Simulation summary

r²SCAN, with independent particles run on NaCd (space group Fd-3m) finished: k (film, λ = 193 nm) = 1.07, optical constant n of the film at a wavelength of 193 nm = 0.29, layer thickness d (OD = 3, λ = 193 nm) = 112 nm
r2SCAN run on Sc₂Fe₃Ga (space group R3̄m, rhombohedral) finished: bulk modulus B_0 = 108 GPa
r2SCAN run on NaCa₃MgFeSi₄O₁₄ (space group P1, triclinic) finished: atomic volume = 13 Å³/atom
r²SCAN, static, by perturbation theory run on RbZnBr₃ (space group Cmc2₁, orthorhombic) finished: largest zero-frequency second-harmonic coefficient d for co-polarized fields = 2.99 pm/V, powder-averaged static SHG coefficient = 1.21 pm/V
r2SCAN run on Al₂MoO₆ (space group P4₂/mnm, tetragonal) finished: κ_ph,a (300 K, r2SCAN BTE) = 11.97 W/m·K, b-axis κ_l at T = 300 K obtained by solving the BTE with the r²SCAN functional = 11.97 W/m·K, lattice thermal conductivity along [001] at 300 K obtained by solving the BTE with r2SCAN force constants = 9.72 W/m·K, phonon mean free path at which the normalized cumulative κ_L reaches 0.5 (BTE with r2SCAN, T = 300 K) = 31.1 nm, directionally averaged lattice thermal conductivity κ_l at 300 K for a monoisotopic composition (Peierls–Boltzmann equation, r2SCAN) = 11.41 W/m·K, r2SCAN BTE 4ph share of heat-carrying phonon scattering at T = 300 K = 5.2 %
r²SCAN+rVV10 run on dichromium pentafluoride (Cr₂F₅) (space group C2/c, monoclinic), (101) face finished: surface energy per unit area = 0.8 J/m²
r2SCAN run on B33 HfNi finished: calculated density = 12.32 g/cc, energy above the lowest-energy combination of other phases = -75 meV per atom, atomization energy per atom = 6.01 eV atom⁻¹, total density of states (TDOS) at E_F = 0.56 per eV per atom
r2SCAN run on Heusler Co₂HfSn finished: maximum local magnetic moment = 1.23 Bohr magnetons, volume magnetization μ_0M = 0.39 T, Fermi-level spin polarization magnitude = 100 %, energetic preference for ferromagnetism over the lowest-lying alternative ordering = 128 meV per magnetic atom [expt.: saturation moment per atom = 0.388 μB (at 4.2 or 5 K)]
PBEsol run on SrCu₂Si₂ (102) (space group I4/mmm, tetragonal) finished: surface energy per unit area = 1.2 J/m²
r2SCAN run on NaPTeO₅ (space group P1̄, triclinic) finished: calculated density = 4.09 g/cc, energy above the lowest-energy combination of other phases = -36 meV per atom, atomization energy per atom = 4.55 eV atom⁻¹
r2SCAN run on D019 Mn₃Ge finished: E_form = -0.1 eV atom⁻¹
r²SCAN+U run on Rb2NiO2 (space group I4/mmm), (110) surface finished: surface energy per unit area = 0.2 J/m²
r²SCAN+rVV10 run on magnesia (MgO) (space group F4̄3m, cubic), temperature: 600 finished: maximum directional lattice thermal conductivity at 600 K from the Boltzmann transport equation with r2SCAN = 59.22 W/m·K, directionally averaged lattice thermal conductivity κ_l at 600 K for a monoisotopic composition (Peierls–Boltzmann equation, r2SCAN) = 62.33 W/m·K, r2SCAN BTE 4ph share of heat-carrying phonon scattering at T = 600 K = 10.3 %, phonon mean free path at which the normalized cumulative κ_L reaches 0.5 (BTE with r2SCAN, T = 600 K) = 26.7 nm, κ_ph,a (600 K, r2SCAN BTE) = 59.22 W/m·K, b-axis κ_l at T = 600 K obtained by solving the BTE with the r²SCAN functional = 59.22 W/m·K
HSE06 run on CdAlSbTe (space group R3m), temperature: 300 finished: BTE-predicted c-direction phonon thermal conductivity κ_ph at 300 K in HSE06 = 7.70 W/m·K
r²SCAN+rVV10, with independent particles run on BiIn₂Te₃ (space group Immm, orthorhombic) finished: k (film, λ = 193 nm) = 1.62, optical constant n of the film at a wavelength of 193 nm = 1.35
r2SCAN run on Ca2BiF (space group P21/c) finished: maximum directional lattice thermal conductivity at 300 K from the Boltzmann transport equation with r2SCAN = 1.47 W/m·K